Calculated properties

DFT (PBEsol) run on Mo-on-Al substitutional defect at a CsCl-type NiAl Σ5 (310)[001] symmetric tilt CSL boundary, solute coverage 1.29 atoms/nm² (remark: not checked against measurements) finished: minimum E_seg with respect to an equivalent bulk NiAl site (negative if bound) = -0.39 eV